First-principles data

Within DD-PBE0 on HSE06 geometries, an interstitial gold atom (Au_i) in alpha-Al2O3 (charge 0, spin 1/2, about C1 symmetry, nucleus: O with 4 Al at 1.84 to 2.10 Å, 2.68 Å from the atom with the most spin) (remark: this charge is never the stable one) is found to have an a_iso(¹⁷O) of -52.2 MHz, a ¹⁷O anisotropic hfi parameter (A∥ − a)/2 of -4.14 MHz, an eQV_zz/h at the ¹⁷O nucleus of 2.17 MHz and a site spin magnetisation (Voronoi-cell integration) of 0.031 electrons.